DFT results

TiSi2O6 (amorphous), reaction Si-O + NH3 → Si-NH2 + H-O of one molecule with one Si-O bond, one typical bond, r = 1.61 Å, θ(Si–O–Si) = 134°, nearest neighbors of attacked Si: 4 O, of leaving O: 2 Si / transition-state theory on r2SCAN+rVV10 (remark: not checked against measurements; a learned potential made the glass; other bonds change too; may be several orders of magnitude too high; the search is unsure in glasses with a metal; the attacked bond doesn't fully break; counted from a lower form of the glass; no tunnelling or back reaction) / base-10 logarithm of the per-bond reaction rate in s⁻¹ under equilibrium with the gas phase (p = 1 bar, T = 25 °C): -32.6
HfSiO4 (amorphous), reaction Si-O + CH3OH → Si-OCH3 + H-O of one molecule with one Si-O bond, for cleavage of an individual 1.62 Å Si–O bond chosen for a low-lying transition state, target Si bearing 4 O, departing O shared by 1 Si and 2 Hf at 93° and 171° to that bond / transition-state theory on r2SCAN+rVV10 (remark: not checked against measurements; a learned potential made the glass; other bonds change too; the search is unsure in glasses with a metal; the highest of 2 saddles; the attacked bond doesn't fully break; a higher saddle may lie on the way; no tunnelling or back reaction) / base-10 logarithm of the per-bond reaction rate in s⁻¹ under equilibrium with the gas phase (p = 1 bar, T = 400 °C): -1.3 / base-10 logarithm of the per-bond reaction rate in s⁻¹ under equilibrium with the gas phase (p = 1 bar, T = 900 °C): 0.8